Simulation summary

Task: estimate the r2SCAN+rVV10 result for KTlMnCl6 (space group Pc).
Answer: highest magnetic moment on any atom 4.30 μB, magnetic polarization J 0.00 T and E(lowest non-FM order) − E(FM) -38 meV per magnetic atom

Task: estimate the DFT-PBE result for perovskite LaTiO3 (space group Pnma).
Answer: ρ 6.24 g/cm³ and energy of cohesion 6.98 eV atom⁻¹

Task: estimate the HSE06+D3 result for VNBr2 (space group C2/m).
Answer: theoretical lowest direct bandgap 3.08 eV and ρ 4.18 g/cm³

Task: estimate the DFT (r2SCAN) result for Sr2MnZrO6 (space group R-3).
Answer: formation energy per atom -3.1 eV atom⁻¹